{"compound": "monoclinic Zr2TaS5Te", "space_group": "Cm", "method": "r²SCAN", "remark": "doubtful", "density of states within about 0.2 eV of the Fermi level [states/eV per atom]": 0.388}